Calculated properties

Compound & Space group & Theory & Net magnetic moment [μB per atom] \\
\hline
YOsGe & P4/nmm & r²SCAN & 0.00 \\